{"formula": "CuAuO2", "sg": "P2_1/c", "case": "temperature: 600, bands: hse06, carriers: electrons, doping: 19", "xc": "r2SCAN's bands fitted to HSE06's (with spin-orbit coupling)", "Eg of the adopted band structure in HSE06 with spin-orbit interaction [eV]": 1.19}
{"formula": "MgPdSn(102) surface", "sg": "Pnma", "xc": "r2SCAN meta-GGA", "vacuum work function [eV]": 4.29}
{"formula": "BPON2", "sg": "Cc", "xc": "r2SCAN, static, by perturbation theory", "largest zero-frequency second-harmonic coefficient d for co-polarized fields [pm/V]": 6.92, "static powder d_eff [pm/V]": 3.52}
{"formula": "WB", "sg": "Cmcm", "xc": "r2SCAN, harmonic", "lowest zone-centre optical mode frequency calculated with r2SCAN (negative if imaginary) [cm⁻¹]": 86, "r2SCAN wavenumber of the highest optical mode at Γ excluding the non-analytical term [cm⁻¹]": 802, "lowest r2SCAN vibrational frequency among modes that double the unit cell (negative for an imaginary mode) [cm⁻¹]": 37, "frequency of the leading phonon instability in r²SCAN (negative, 0 if no mode is unstable) [cm⁻¹]": 0, "maximum phonon frequency (r2SCAN) [cm⁻¹]": 802, "average phonon frequency (r2SCAN) [cm⁻¹]": 359}
{"formula": "KNbS2", "sg": "P-6m2", "xc": "r2SCAN+rVV10", "modulus of rigidity [GPa]": 51, "elastic modulus [GPa]": 126}
{"formula": "K3Li2Nb5O15", "sg": "P4bm", "xc": "r2SCAN meta-GGA", "calculated bandgap [eV]": 3.19, "measured": "band gap = 3.2 eV (298 K)"}
{"formula": "Cu5Sn", "sg": "F-43m", "xc": "r2SCAN, Reuss's bound at 300 K", "r2SCAN Reuss-averaged bulk modulus at room temperature [GPa]": 118.5}
{"formula": "GdTiO3(100) surface", "sg": "Pnma", "xc": "r2SCAN meta-GGA", "valence band maximum below the vacuum level [eV]": 3.11}
{"formula": "alpha-Fe2O3", "sg": "R-3c", "xc": "r2SCAN+U with independent particles and r2SCAN+U's gap", "difference in optical absorption threshold between polarizations [eV]": 0.01, "ε∞ (IPA)": 6.39, "optical absorption coefficient α at 589 nm [per μm]": 0.00, "theoretical maximum solar cell efficiency for a film 30 nm thick [%]": 7.7, "measured": "electronic permittivity = 6.7 (α, along c, 298 K, infrared-active phonon modes)"}
{"formula": "cubic BaSnO3", "sg": "Pm-3m", "case": "temperature: 300, grain: 20, mass of: O, mass: 4.0", "xc": "Boltzmann equation in the hybrid HSE06, with O's mass set to 4", "average lattice thermal conductivity at room temperature for a grain size of 20 nm (BTE, HSE06, atomic mass of one element changed) [W m-1 K-1]": 6.71}
{"formula": "KInS2", "sg": "R-3m", "xc": "HSE06 hybrid DFT", "calculated minimum direct band gap [eV]": 3.20, "calculated band-gap energy (incl. SOC) [eV]": 3.01}
{"formula": "rock-salt YTe", "sg": "Fm-3m", "xc": "r2SCAN meta-GGA", "energy width of the hyperbolic regime [eV]": 0.00, "C* (CIE L*C*h)": 44, "perceptual lightness L*": 60, "a* (redness/greenness)": 17, "b* value": 41, "minimum plasma frequency over polarization directions [eV]": 5.82}
{"formula": "NaTi2SbO6", "sg": "R3", "xc": "r2SCAN meta-GGA", "magnetic moment [Bohr magnetons per atom]": 0.00}
{"formula": "TlCu2SbS4", "sg": "C222", "xc": "Boltzmann equation in r2SCAN", "ratio of coherence conductivity κc to total lattice thermal conductivity κL at room temperature (BTE with the r2SCAN functional) [%]": 25.91, "mean fractional phonon linewidth at room temperature from r²SCAN Boltzmann transport calculations [%]": 4.53}
{"formula": "(NH4)3Pb3BiTe4F4", "sg": "P3m1", "xc": "optB86b-vdW", "calculated bandgap [eV]": 0.77}
{"formula": "MoRuP2", "sg": "P63/mmc", "case": "(10-13) surface", "xc": "r2SCAN meta-GGA", "E_surf [J m⁻²]": 1.57}
{"formula": "CdZnSb3As(103) surface", "sg": "P4_1", "xc": "r2SCAN meta-GGA", "remark": "may be polar", "E_surf [J m⁻²]": 0.42}
{"formula": "AgNO3", "sg": "R3c", "xc": "HSE06 hybrid DFT", "calculated minimum direct band gap [eV]": 3.76}
{"formula": "Tl2BaSnTe4", "sg": "I-42d", "xc": "r2SCAN+rVV10", "r2SCAN BTE mean free path Λ50 at 50% thermal conductivity accumulation at room temperature [nm]": 17.6, "four-phonon scattering fraction for heat-carrying modes at room temperature from the Boltzmann transport equation with r2SCAN [%]": 10.0}
{"formula": "Zr5Cu4", "sg": "I4/mmm", "xc": "r2SCAN meta-GGA", "remark": "the magnetic order is undecided", "magnetic moment [Bohr magnetons per atom]": 0.00}
{"formula": "BiSnTe4", "sg": "P-3m1", "xc": "r2SCAN meta-GGA", "remark": "without spin-orbit coupling", "calculated bandgap [eV]": 0.35}
{"formula": "Ca2HfN2", "sg": "R-3m", "xc": "r2SCAN+rVV10", "ΔEf [eV atom⁻¹]": -1.42}
{"formula": "GaAlSe3", "sg": "Cm", "xc": "r2SCAN+rVV10", "ΔEf [eV atom⁻¹]": -0.83}
{"formula": "Cs2ZnPb", "sg": "Cmcm", "xc": "r2SCAN meta-GGA", "calculated minimum direct band gap [eV]": 0.69, "calculated band-gap energy (incl. SOC) [eV]": 0.70}
{"formula": "BiTe5", "sg": "Cmcm", "xc": "rev-vdW-DF2", "calculated bandgap [eV]": 0.00}
{"formula": "ScSbO4(012) surface", "sg": "Pnc2", "xc": "r2SCAN meta-GGA", "E_surf [J m⁻²]": 1.56}
{"formula": "Sc2HfTiN4", "sg": "R-3m", "xc": "DFT (PBEsol)", "calculated bandgap [eV]": 0.00}
{"formula": "InAs3Te6", "sg": "Cm", "xc": "HSEsol", "magnetic moment [Bohr magnetons per atom]": 0.00}
{"formula": "FeNiB2", "sg": "Amm2", "xc": "r2SCAN meta-GGA", "modulus of rigidity [GPa]": 155, "elastic modulus [GPa]": 388}
{"formula": "Ca5Mg12Al12", "sg": "I-43m", "xc": "r2SCAN meta-GGA", "ΔEf [eV atom⁻¹]": -0.15}
{"formula": "Sn2BiSb4", "sg": "R-3m", "case": "start: r²SCAN", "xc": "G0W0 from r2SCAN", "G0W0 electron lifetime at 2 eV [fs]": 11.3, "hot-electron inelastic mean free path at 2 eV calculated with G0W0 [nm]": 15.3, "G0W0 quasiparticle lifetime of holes 2 eV below the Fermi level [fs]": 7.2, "hole IMFP at 2 eV (G0W0) [nm]": 7.6, "hot-electron inelastic mean free path at 5 eV calculated with G0W0 [nm]": 2.6}
{"formula": "AcCdPO", "sg": "R-3m", "xc": "r2SCAN meta-GGA", "r2SCAN phonon thermal conductivity in the a direction at room temperature from Boltzmann transport theory [W m-1 K-1]": 6.34, "κph(300 K) parallel to b from the Peierls–Boltzmann equation at the r²SCAN level [W m-1 K-1]": 6.34, "lattice thermal conductivity along the c axis at room temperature (BTE, r2SCAN) [W m-1 K-1]": 3.92, "r2SCAN BTE mean free path Λ50 at 50% thermal conductivity accumulation at room temperature [nm]": 45.0, "direction-averaged phonon thermal conductivity of the isotopically pure crystal at room temperature from the Boltzmann transport equation with r2SCAN [W m-1 K-1]": 5.59, "four-phonon scattering fraction for heat-carrying modes at room temperature from the Boltzmann transport equation with r2SCAN [%]": 10.7}